NbAs in Pnma, orthorhombic was studied in DFT-r2SCAN, where its shear modulus μ equals 78 GPa and its elastic modulus equals 198 GPa.
TbAuBi₂ in P4/nmm, tetragonal was studied in DFT-r2SCAN, where its shear modulus μ equals 21 GPa and its elastic modulus equals 57 GPa.
CsCu₃TiSe₄ in P2, monoclinic was studied in DFT-r2SCAN, where its shear modulus μ equals 13 GPa and its elastic modulus equals 34 GPa.
Within r2SCAN+rVV10, Fe₇Al₃ in C2/m, monoclinic is found to have a shear modulus μ of 60 GPa and an elastic modulus of 160 GPa.
Within DFT-r2SCAN, Pd2Al13 in P-1 is found to have a shear modulus μ of 48 GPa and an elastic modulus of 125 GPa.
PbY₂O₂ in I4/mmm, tetragonal was studied in r2SCAN+rVV10, where its shear modulus μ equals 36 GPa and its elastic modulus equals 91 GPa.
MgGa2SiN4 in I-42m was studied in DFT-r2SCAN, where its shear modulus μ equals 111 GPa and its elastic modulus equals 280 GPa.
CuGaSeS in Pmm2, orthorhombic was studied in DFT-r2SCAN, where its shear modulus μ equals 35 GPa and its elastic modulus equals 91 GPa.
CaTe in F4̄3m, cubic was studied in r2SCAN+rVV10, where its shear modulus μ equals 3.5 GPa and its elastic modulus equals 10.2 GPa.
Within r2SCAN+rVV10, Ti₃NbO₈ in P2/m, monoclinic is found to have a shear modulus μ of 106 GPa and an elastic modulus of 275 GPa.
Hf₂ZrO in Cc, monoclinic was studied in DFT-r2SCAN, where its shear modulus μ equals 78 GPa and its elastic modulus equals 200 GPa.
Within r2SCAN+rVV10, HfZr2N4 in Cmcm is found to have a shear modulus μ of 123 GPa and an elastic modulus of 317 GPa.
tetragonal TlS in I4/mcm, tetragonal was studied in r2SCAN+rVV10, where its shear modulus μ equals 15 GPa and its elastic modulus equals 40 GPa.
double perovskite Ba₂ScNbO₆ was studied in DFT-r2SCAN, where its shear modulus μ equals 101 GPa and its elastic modulus equals 250 GPa.
Within DFT-r2SCAN, olivine-type Ca₂SiSe₄ is found to have a shear modulus μ of 17 GPa and an elastic modulus of 44 GPa.
Within DFT-r2SCAN, Ta2BC in R-3m is found to have a shear modulus μ of 208 GPa and an elastic modulus of 507 GPa.
aluminate sodalite Sr₄Al₆O₁₂Se was studied in r2SCAN+rVV10, where its shear modulus μ equals 34 GPa and its elastic modulus equals 90 GPa.
Within DFT-r2SCAN, TbNi₂Si₂ in I4/mmm, tetragonal is found to have a shear modulus μ of 78 GPa and an elastic modulus of 200 GPa.
Within r2SCAN+rVV10, TcAl3 in Immm is found to have a shear modulus μ of 83 GPa and an elastic modulus of 211 GPa.
Within DFT-r2SCAN, Sc₂IrIn in P4/mmm, tetragonal is found to have a shear modulus μ of 54 GPa and an elastic modulus of 137 GPa.
Within DFT-r2SCAN, RuTa₂O₇F in Cmmm, orthorhombic is found to have a shear modulus μ of 123 GPa and an elastic modulus of 314 GPa.
In the lab, ZnSe (F-43m) shows a shear modulus of 29.1 GPa and a Young's modulus of 70.3 GPa (polycrystal, CVD). Within DFT-r2SCAN, 2H-ZnSe is found to have a shear modulus μ of 30 GPa and an elastic modulus of 77 GPa.
Sr₇Au₃ in P6₃mc, hexagonal was studied in DFT-r2SCAN, where its shear modulus μ equals 8 GPa and its elastic modulus equals 22 GPa.
Within DFT-r2SCAN, Y₂FeCo₂ in Immm, orthorhombic is found to have a shear modulus μ of 27 GPa and an elastic modulus of 74 GPa.
ZnMnTeO₆ in P3̄1c, trigonal was studied in r2SCAN+U, where its shear modulus μ equals 67 GPa and its elastic modulus equals 174 GPa.
Within DFT-r2SCAN, LiEuSn in Pnma, orthorhombic is found to have a shear modulus μ of 23 GPa and an elastic modulus of 56 GPa.
Within DFT-PBEsol, Zr₃HgO in Pm3̄m, cubic is found to have a shear modulus μ of 9 GPa and an elastic modulus of 27 GPa.
Within DFT-r2SCAN, Ca₂YSe₃ in P3̄m1, trigonal is found to have a shear modulus μ of 41 GPa and an elastic modulus of 100 GPa.
NiRh2Ga3 in P4/mmm was studied in DFT-r2SCAN, where its shear modulus μ equals 59 GPa and its elastic modulus equals 161 GPa.
Pb₃Mn₅V₂O₁₆ in P3̄m1, trigonal was studied in r2SCAN+U, where its shear modulus μ equals 46 GPa and its elastic modulus equals 123 GPa.
La₅Te₇ in C2/m, monoclinic was studied in r2SCAN+rVV10, where its shear modulus μ equals 20 GPa and its elastic modulus equals 53 GPa.
Within DFT-r2SCAN, Hf3C2O in C2/m is found to have a shear modulus μ of 161 GPa and an elastic modulus of 391 GPa.